Calculated properties

Formula; Space group; Case; Method; Theoretical band gap [eV]; lab value
Rb2LiSbCl6; #225; using the Rb2LiAlCl6 cell parameters; GW (G0W0@r2SCAN); 4.6; -
Ni3Pd3In2Sn4; #44; -; HISS; 0.0; -
wurtzite MgTe; -; -; PBEsol+D3(BJ); 2.4; band gap 3.49 eV (β, wurtzite, direct)
stannite-type Cu2CdSnS4; -; uniaxial strain ε = +3.6% along [100]; mBJ; 0.5; unstrained Cu2CdSnS4 (I-42m): band gap 1.41 eV